NiRuP (P-62m) / DFT-r2SCAN / volume: 12.3 Å³ per atom
Cs2LiScCl6 (P-3m1) / r²SCAN+rVV10 / net magnetic moment: 0.00 μB per atom
michenerite (BiPdTe) / DFT-r2SCAN / shear modulus: 30 GPa / Young's modulus: 81 GPa
rock-salt lithium chloride / DFT-r2SCAN / density: 2.10 g/cm³ / energy above competing phases: -2023 meV/atom [experimental value: density = 2.068 g/cm³ (rock salt, 295 K, X-ray density)]
BAs doped to 10^18.78 cm⁻³ with beryllium and grown at 900 °C with the anion chemical potential a fraction 0 of the way from the anion-poor to the anion-rich limit / HSE (25% exact exchange, 33% in cubic BN) defect energies in mass action / log10 of the holes per cm³: 18.78 / supersaturation: -0.140 eV
calcium indium telluride CaIn<sub>2</sub>Te<sub>4</sub> (Cccm) / r²SCAN+rVV10 / formation energy: -0.82 eV per atom
intermetallic MgPtIn (Pnma) / DFT-r2SCAN / formation energy: -0.66 eV per atom
C1 Hf2 S2 (R-3m) / DFT-r2SCAN / formation energy: -1.41 eV per atom
Ge: germanium with 2 C added and 3 Ge removed, structure 0c2f40 / our DFT code (PBEsol) / energy from the start: -0.07 eV
BaPaRhIr (P21/m) / DFT-r2SCAN / density: 11.01 g/cm³ / energy above competing phases: 25 meV/atom / cohesive energy: 5.94 eV/atom / states at Fermi level: 0.56 per eV per atom
zinc tungsten chloride Zn<sub>3</sub>WCl<sub>12</sub> (P-31m), (0001) facet / band alignment in G0W0 (on r²SCAN's bands) / ionisation energy by G0W0: 9.13 eV / electron affinity by G0W0 at the most stable face: 5.65 eV
tau-manganese aluminum (P4/mmm) / DFT-r2SCAN / formation energy: -0.32 eV per atom [experimental value: MnAl (phase not stated): formation enthalpy = -43.4 kJ/mol]
LuMg2 (P4/nmm) / DFT-r2SCAN / volume: 24.7 Å³ per atom
Hg PKA in InAs (ε = −2%) / PBEsol with the dimer method / barrier against return: 0.298 eV
lutetium ruthenium boride Lu<sub>2</sub>Ru<sub>5</sub>B<sub>4</sub> (Fmmm) / DFT-r2SCAN / calculated band gap: 0.00 eV
norbergite-type Al<sub>3</sub>BO<sub>6</sub> / BEEF-vdW / formation energy: -2.86 eV per atom
intermetallic OsAl<sub>3</sub> (P6<sub>3</sub>/mmc), He in an interstitial position (He<sub>i</sub>) / DFT-PBE / binding energy of one added He atom: -1.54 eV / volume that one added He atom takes up: 3.3 Å³ / change of the cell's net moment with one He atom added: 0.00 μB
B2 Ba1 H1 Rh2 (I4mm), (001) facet / DFT-r2SCAN / surface energy: 0.80 J/m²
intermetallic Ba<sub>2</sub>PtAg (P2<sub>1</sub>/m), (001) facet / DFT-r2SCAN / surface energy: 0.32 J/m²
ReB2-type WB2 (P63/mmc) / DFT-r2SCAN / calculated band gap: 0.00 eV
lanthanum oxytelluride (I4/mmm), Sr dopant on a La site (Sr<sub>La</sub>) / the study of a defect (r²SCAN, against HSE06's band edges) / defect's formation energy in mid-gap, under the growth that favours it: -0.82 eV
BiCuTe2 (P-3m1), (0001) surface / r²SCAN+rVV10 / surface energy: 0.15 J/m²
C2 Cl1 La2 (C2/m) / r²SCAN+rVV10 / volume: 20.3 Å³ per atom
GaSb doped to 10^19 cm⁻³ with zinc and grown at 450 °C with the anion chemical potential a fraction 0.5 of the way from the anion-poor to the anion-rich limit / VASP (PBEsol) / log10 of the holes per cm³: 19.18 / log10 of the compensating charge per cm³: 12.39 / supersaturation: -0.599 eV